Calculated properties

[PBE+D3(BJ)] ordered W0.5Mo0.5Se1.5Te0.5 (space group #156): mean electron effective mass = 0.49 m_e
[LDA] YSiGeNbS8 (space group #119): mean electron effective mass = 0.27 m_e
[PBE] Cd3SeTe2 (space group #119), -3.6% uniaxial strain along [100], other dimensions held: mean electron effective mass = 0.05 m_e
[GFN1-xTB (tight binding)] beta-Si3N4, +1.2% uniaxial strain along [1-100]: mean electron effective mass = 1.26 m_e; vs experiment: Si3N4 (amorphous): electron mass 0.5 m_e (film, approximate value)
[PBE+D3(BJ)] MnReS4 (space group P-1), -1.5% uniaxial strain along [001] (remark: doubtful): mean electron effective mass = 4.15 m_e
[PBEsol] MgCd2ZnSe4 (space group P1): mean electron effective mass = 0.09 m_e
[GLLB-SC] Sc2Ge2Te5 (space group P-3m1): mean electron effective mass = 0.48 m_e
[PBE] ordered Ba0.5Sr0.5Mg2Bi2 (space group #164): mean electron effective mass = 0.03 m_e